Simulation summary

We ran PBE0-D3(BJ)//ωB97X-D3(BJ) on the reactant complex (RC) of Ti(CH$_3$CH(CH$_3$)O)4 + CH$_3$OH → Ti(CH$_3$CH(CH$_3$)O)3(CH$_3$O) + CH$_3$CH(CH$_3$)OH, a gas-phase protolysis (singlet) (remark: not checked against measurements) and found that its enthalpy relative to the separated reactants at 298 K is -30.4 kJ/mol.